orthorhombic Sc2Pd8P (Immm)
functional: r2SCAN
CIELAB lightness: 76
color coordinate a*: -1
b* (CIELAB color): 1
CIELAB chroma C*: 1

monoclinic Sc6As2P3Se (C2/m)
functional: r2SCAN
CIELAB lightness: 69
color coordinate a*: -1
b* (CIELAB color): 1
CIELAB chroma C*: 1

Fe3Pt (Pmmm)
functional: r2SCAN
CIELAB lightness: 81
color coordinate a*: -1
b* (CIELAB color): 2
CIELAB chroma C*: 2

cubic Fe7Rh (Im-3m)
functional: r2SCAN
CIELAB lightness: 79
color coordinate a*: -2
b* (CIELAB color): 2
CIELAB chroma C*: 3